First-principles data

Formula & Symmetry & Case & Theory & Remark & Unpaired electron number in the q = 0 state & Unpaired electron number in the q = -1 state \\
\hline
BaLa$_{2}$PtO$_{5}$ & P4/mbm & substitutional Mg on the La site (MgLa) & r²SCAN with HSE06 band edges & further charges may be stable & 1 & 0.00 \\